Calculated properties

Formula & Space group & Case & Method & Remark & Photon energy at α = 1 × 10⁴ cm⁻¹ [eV] \\
\hline
Ca3BN3 & P4/mmm, No. 123 & gap: HSE06, wavelength: 589, thickness: 500 & r2SCAN with independent particles and HSE06's gap, where absorption reaches 1 per μm & 0.92 eV above the gap & 2.25 \\
Zn2CaAs2 & P-3m1, No. 164 & gap: HSE06, wavelength: 589, thickness: 500 & r2SCAN+rVV10 with independent particles and HSE06's gap, where absorption reaches 1 per μm & 0.72 eV above the gap & 2.02 \\
BiNaO3 & Cmcm, No. 63 & gap: HSE06, wavelength: 589, thickness: 500 & r2SCAN with independent particles and HSE06's gap, where absorption reaches 1 per μm & by direct transitions alone, 0.25 eV above the indirect gap & 2.10 \\
AlGaSiO5 & P-1, No. 2 & gap: G0W0, wavelength: 589, thickness: 500 & r2SCAN with independent particles and G0W0's gap, where absorption reaches 1 per μm & by direct transitions alone, 0.45 eV above the indirect gap & 8.22 \\
CdCsPO4 & P63, No. 173 & gap: HSE06, wavelength: 589, thickness: 500 & r2SCAN+rVV10 with independent particles and HSE06's gap, where absorption reaches 1 per μm & by direct transitions alone, 0.88 eV above the indirect gap & 5.94 \\
MgCs3BrCl4 & I4/mcm, No. 140 & gap: HSE06, wavelength: 589, thickness: 500 & r2SCAN+rVV10 with independent particles and HSE06's gap, where absorption reaches 1 per μm & - & 5.77 \\
LiZnVO4 & R3 & gap: HSE06, wavelength: 589, thickness: 500 & r2SCAN with independent particles and HSE06's gap, where absorption reaches 1 per μm & by direct transitions alone, 0.06 eV above the indirect gap & 5.09 \\